4H-SiC (P63mc), P on C's site, 4H polytype, charge +1, on the C site with 4 Si at 1.89 Å, atom: C with 4 Si at 1.86 to 1.90 Å, 3.2 Å from the defect by r2SCAN meta-GGA -> ground-state Bader charge of C -2.72 e, change in C Bader charge relative to the perfect crystal 0.01 e
silanol-terminated SiO₂ (α-cristobalite, (101) face) with 4.9 single ≡Si–OH sites per nm², C atom (in a molecule with no bond to the surface; bonded to H and 2 C; one of 5 alike) of intact adsorbed SiPh(OMe)3, adsorbate coverage of 0.61 per nm² by r²SCAN on r²SCAN+rVV10 geometries -> Bader charge on C in the ground state 0.03 e, q_Bader(C) with the core hole (hole charge included) -1.24 e, screening electrons gained by the adsorbate with the core hole (Bader count, which overstates charge transfer) 0.04, range of initial-state C 1s core-level shifts among like atoms (max − min) 0.12 eV
clean NiSi(010) surface (indexed in Pnma with b as the shortest axis), C atom (bonded to H and C, and to Si of the surface; one of 2 alike) of intact adsorbed C2H2, adsorbate coverage of 0.89 per nm² by r²SCAN on r²SCAN+rVV10 geometries (remark: the thin slab distorts; the surface is metastable, as it has a lower form) -> Bader charge on C in the ground state -0.71 e, q_Bader(C) with the core hole (hole charge included) -1.49 e, screening electrons gained by the adsorbate with the core hole (Bader count, which overstates charge transfer) 0.73
gaseous 1-ethylcyclopentadiene (EtCpH), C atom (bonded to H and 2 C; C-C 1.35 to 1.50 Å), free molecule by r²SCAN on r²SCAN+rVV10 geometries -> Bader charge on C in the ground state 0.02 e, q_Bader(C) with the core hole (hole charge included) -1.17 e
Ir(111), with a quarter layer of O in fcc hollows (2×2), C atom (bonded to H, 2 C and Mg; one of 5 alike) of intact adsorbed MgCp2, coverage 0.98 per nm² by r²SCAN on r²SCAN+rVV10 geometries (remark: partly dissociated, with a bond stretched by over 18%) -> Bader charge on C in the ground state -0.18 e, q_Bader(C) with the core hole (hole charge included) -1.27 e, screening electrons gained by the adsorbate with the core hole (Bader count, which overstates charge transfer) 0.71, range of initial-state C 1s core-level shifts among like atoms (max − min) 0.24 eV
β-Si3N4(0001) with 6.0 NH2 and 6.0 NH per nm², C atom (in C6H18N3Zr; bonded to 3 H and N; one of 6 alike) of the adsorbed product of the step N-H* + Zr(NMe2)4 → N-Zr(NMe2)3* + HNMe2, coverage 0.67 per nm² by r²SCAN on r²SCAN+rVV10 geometries (remark: the product may have lower forms) -> Bader charge on C in the ground state 0.35 e, q_Bader(C) with the core hole (hole charge included) -0.77 e, screening electrons gained by the adsorbate with the core hole (Bader count, which overstates charge transfer) 0.12, range of initial-state C 1s core-level shifts among like atoms (max − min) 0.39 eV
clean (110) surface of molybdenum, C atom (bonded to 3 H and C; C-C 1.50 Å) of intact adsorbed acetone, adsorbate coverage of 0.89 per nm² by r²SCAN on r²SCAN+rVV10 geometries -> Bader charge on C in the ground state -0.02 e, q_Bader(C) with the core hole (hole charge included) -1.11 e, screening electrons gained by the adsorbate with the core hole (Bader count, which overstates charge transfer) 0.52
amorphous InGaZnO4 with 6.9 OH per nm², C atom (bonded to 2 O and C) of intact adsorbed acetic acid, coverage 0.86 per nm² by r²SCAN on r²SCAN+rVV10 geometries (remark: one small patch, and a learned potential made the glass; the surface is metastable, as it has a lower form; less sure, as electrons probably drifted into a level that the hole pulls down) -> q_Bader(C) with the core hole (hole charge included) 0.46 e, screening electrons gained by the adsorbate with the core hole (Bader count, which overstates charge transfer) 0.37
germanium (100) surface in the 2×1 reconstruction with one hydrogen atom bonded to each dimer atom, C atom (in C6H18HfN3; bonded to 3 H and N; one of 6 alike) of the adsorbed product of the step Ge-H* + Hf(NMe2)4 → Ge-Hf(NMe2)3* + HNMe2, adsorbate coverage of 0.78 per nm² by r²SCAN on r²SCAN+rVV10 geometries (remark: the product may have lower forms) -> Bader charge on C in the ground state 0.41 e, q_Bader(C) with the core hole (hole charge included) -0.74 e, screening electrons gained by the adsorbate with the core hole (Bader count, which overstates charge transfer) 0.16, range of initial-state C 1s core-level shifts among like atoms (max − min) 0.22 eV
gaseous isobutane, C atom (bonded to 3 H and C; one of 3 alike), free molecule by r²SCAN on r²SCAN+rVV10 geometries -> Bader charge on C in the ground state -0.07 e, q_Bader(C) with the core hole (hole charge included) -1.10 e
clean (0001) surface of ruthenium, C atom (bonded to 2 O and C, and to Ru of the surface) of intact adsorbed CF3COOH, adsorbate coverage of 0.99 per nm² by r²SCAN on r²SCAN+rVV10 geometries -> Bader charge on C in the ground state 0.94 e, q_Bader(C) with the core hole (hole charge included) 0.04 e, screening electrons gained by the adsorbate with the core hole (Bader count, which overstates charge transfer) 0.76
pristine RuAl(110), C atom (bonded to 2 H and O, and to 2 Ru of the surface) of intact adsorbed HCHO, adsorbate coverage of 1.00 per nm² by r²SCAN on r²SCAN+rVV10 geometries -> Bader charge on C in the ground state 0.29 e, q_Bader(C) with the core hole (hole charge included) -0.54 e, screening electrons gained by the adsorbate with the core hole (Bader count, which overstates charge transfer) 0.84
clean (0001) surface of cobalt, C atom (in C8H10O2Ru; bonded to 3 C and Ru; one of 2 alike) of the adsorbed product of the step Ru(dmbd)(CO)3 → Ru(dmbd)(CO)2* + CO* (dmbd = 2,3-dimethylbutadiene), adsorbate coverage of 1.19 per nm² by r²SCAN on r²SCAN+rVV10 geometries (remark: the product may have lower forms; a charge-transfer final state, so the main line may lie higher) -> q_Bader(C) with the core hole (hole charge included) -1.21 e, screening electrons gained by the adsorbate with the core hole (Bader count, which overstates charge transfer) 0.88
clean (110) surface of tungsten, C atom (in C8H10O2Ru; bonded to 3 C and Ru; one of 2 alike) of the adsorbed product of the step Ru(dmbd)(CO)3 → Ru(dmbd)(CO)2* + CO* (dmbd = 2,3-dimethylbutadiene), adsorbate coverage of 0.88 per nm² by r²SCAN on r²SCAN+rVV10 geometries (remark: the product may have lower forms; a charge-transfer final state, so the main line may lie higher) -> q_Bader(C) with the core hole (hole charge included) -1.21 e, screening electrons gained by the adsorbate with the core hole (Bader count, which overstates charge transfer) 0.85
bare Cu(111), C atom (bonded to H and 2 C; one of 4 alike) of intact adsorbed MgCp2, coverage 1.14 per nm² by r²SCAN on r²SCAN+rVV10 geometries (remark: partly dissociated, with a bond stretched by over 18%; at best metastable, as a reacted form is lower) -> Bader charge on C in the ground state -0.09 e, q_Bader(C) with the core hole (hole charge included) -1.24 e, screening electrons gained by the adsorbate with the core hole (Bader count, which overstates charge transfer) 0.57, range of initial-state C 1s core-level shifts among like atoms (max − min) 0.05 eV
pristine NiAl(110), C atom (bonded to N and 2 C; 3.2 Å above the adsorbate-free surface's top heavy atom) of intact adsorbed benzotriazole, adsorbate coverage of 1.08 per nm² by r²SCAN on r²SCAN+rVV10 geometries -> Bader charge on C in the ground state 0.45 e, q_Bader(C) with the core hole (hole charge included) -0.82 e, screening electrons gained by the adsorbate with the core hole (Bader count, which overstates charge transfer) 0.86
clean (111) surface of aluminum, C atom (in C3H9Si; bonded to 3 H and Si; one of 3 alike) of the adsorbed product of the step SiMe3(NMe2) → SiMe3* + NMe2*, adsorbate coverage of 0.91 per nm² by r²SCAN on r²SCAN+rVV10 geometries (remark: the product may have lower forms) -> Bader charge on C in the ground state -0.72 e, q_Bader(C) with the core hole (hole charge included) -1.40 e, screening electrons gained by the adsorbate with the core hole (Bader count, which overstates charge transfer) 0.54, range of initial-state C 1s core-level shifts among like atoms (max − min) 0.12 eV
OH-terminated m-HfO₂(1̄11) (terminal OH: 2.3 nm⁻², bridging OH: 2.3 nm⁻²), C atom (bonded to 2 H, C and Ga, and to Hf of the surface) of intact adsorbed GaEt3, adsorbate coverage of 0.76 per nm² by r²SCAN on r²SCAN+rVV10 geometries -> Bader charge on C in the ground state -0.40 e, q_Bader(C) with the core hole (hole charge included) -1.21 e, screening electrons gained by the adsorbate with the core hole (Bader count, which overstates charge transfer) 0.14
hydroxylated (0001) surface of wurtzite ZnO with 5.6 bridging OH groups per nm², C atom (bonded to 3 H and C) of intact adsorbed EtOH, adsorbate coverage of 0.92 per nm² by r²SCAN on r²SCAN+rVV10 geometries (remark: the slab has an unscreened polarization field; at best metastable, as a reacted form is lower; a bond of the surface opens) -> Bader charge on C in the ground state 0.01 e, q_Bader(C) with the core hole (hole charge included) -1.11 e, screening electrons gained by the adsorbate with the core hole (Bader count, which overstates charge transfer) 0.12
bare Pt(111), C atom (in C9H9O3Ru; bonded to O and Ru, and to Pt of the surface; one of 2 alike) of the adsorbed product of the step Ru(dmbd)(CO)3 → C9H9O3Ru* + H* (Ru(dmbd)(CO)3 dissociates at a C-H bond of one of the diene's methyls; dmbd = 2,3-dimethylbutadiene), coverage 0.94 per nm² by r²SCAN on r²SCAN+rVV10 geometries (remark: the program warned about the relaxation's electronic state; the product may have lower forms) -> Bader charge on C in the ground state 0.90 e, q_Bader(C) with the core hole (hole charge included) 0.20 e, screening electrons gained by the adsorbate with the core hole (Bader count, which overstates charge transfer) 1.03, range of initial-state C 1s core-level shifts among like atoms (max − min) 0.18 eV
gaseous tricarbonyl(methylcyclopentadienyl)manganese (Mn(MeCp)(CO)3), C atom (bonded to H, 2 C and Mn; C-C 1.42 to 1.43 Å, C-Mn 2.14 Å; one of 2 alike), free molecule by r²SCAN on r²SCAN+rVV10 geometries -> Bader charge on C in the ground state -0.14 e, q_Bader(C) with the core hole (hole charge included) -1.27 e
Si(100)-(2×1), with one H on each dimer atom, C atom (in C2H5O; bonded to 2 H, O and C) of reacted MeCHO (turned into C2H5O (with H from the slab, on Si)), coverage 0.85 per nm² by r²SCAN on r²SCAN+rVV10 geometries (remark: other products may be lower) -> Bader charge on C in the ground state 0.53 e, q_Bader(C) with the core hole (hole charge included) -0.58 e, screening electrons gained by the adsorbate with the core hole (Bader count, which overstates charge transfer) 0.17
clean monoclinic ZrO₂(1̄11) surface, C atom (bonded to 3 H and Si; one of 3 alike) of intact adsorbed SiMe3(NMe2), adsorbate coverage of 0.75 per nm² by r²SCAN on r²SCAN+rVV10 geometries -> Bader charge on C in the ground state -0.67 e, q_Bader(C) with the core hole (hole charge included) -1.38 e, screening electrons gained by the adsorbate with the core hole (Bader count, which overstates charge transfer) 0.09, range of initial-state C 1s core-level shifts among like atoms (max − min) 0.45 eV
gaseous trimethylgallium (GaMe3), C atom (bonded to 3 H and Ga; one of 3 alike), free molecule by r²SCAN on r²SCAN+rVV10 geometries -> Bader charge on C in the ground state -0.43 e, q_Bader(C) with the core hole (hole charge included) -1.20 e